According to HSE06, tetragonal MoLu2O6 (I-42m) has an elastic stiffness constant C33 of 229.4 GPa, an elastic stiffness constant C44 of 42.03 GPa, an isotropic Poisson ratio (VRH) of 0.340, a longitudinal sound velocity vl (polycrystalline) of 5.282 km s⁻¹, an isotropic aggregate VS of 2.603 km s⁻¹ and a Debye characteristic temperature from elastic data of 363.7 K.
According to r²SCAN, NbMoRu2Co2 (Cm) has a smallest first-neighbour distance of niobium of 2.546 Å and a distance from Nb to its farthest first-shell neighbor of 2.962 Å.
At the HISS level, trigonal CdHg2Te3 (P-3m1) (remark: without LO-TO splitting) shows a maximum zone-center phonon frequency (no LO-TO splitting) of 112 1/cm.
According to DD-r²SCANH, tetragonal carbon dioxide (P4_2/mnm) (at 1 GPa) has a computed direct band gap of 12.31 eV.
At the HSE06 level, monoclinic MnZnSnAgSe4 (C2) (spins parallel) shows a computed bandgap of 0.00 eV.
At the MGGAC level, monoclinic SnV3O8 (P2) (+2.25% biaxial strain in the (100) plane) shows a N(E) within ~0.4 eV of EF of 0.301 states/eV per atom, a degree of spin polarisation around EF of 99.99 % and a maximum site-projected spin moment of 1.217 μB.
At the PBEsol+DMFT level, MnFe5GeGa (Amm2) shows a largest persistent d-electron local moment in the paramagnet of 2.133 μB and a largest instantaneous d-shell magnetic moment of 2.745 μB.
According to HSE06, Np2Te5 (P42/nmc) (+0.5% uniaxial strain along [110]) has a N(E) within ~0.4 eV of EF of 0.536 states/eV per atom, a degree of spin polarisation around EF of 46.99 % and a maximum site-projected spin moment of 3.718 μB.